Task: estimate the BSE on r2SCAN result for Si2CN4 (No. 9).
Answer: linear dichroism of the C K edge 21.50 Mb and depth of the C K edge's first peak under the conduction band by the Bethe-Salpeter equation 4.7 eV